Simulation summary

Ba₂AuZn (R3m) / r2SCAN+rVV10 / calculated layer band gap: 0.00 eV